{"compound": "cubic BiF3", "method": "r2SCAN+rVV10", "formation energy [eV per atom]": -2.47, "expt.": "formation enthalpy = -904 kJ/mol (cubic)"}
{"compound": "RuGaAl", "space_group": "P4/mmm", "method": "r2SCAN+rVV10", "theoretical density [g/cc]": 8.00, "cohesive energy of the solid [eV per atom]": 5.05, "DOS at EF [per eV per atom]": 0.17}